formula & symmetry & method & distance to the next valence band [eV] \\
\hline
ordered Na₁.₅Li₀.₅PbO₃ & C2/m, No. 12 & DFT-r2SCAN & 0.00 \\
Cs₃Ba₂PaS₆ & C2/m, No. 12 & r²SCAN+rVV10 & 0.04 \\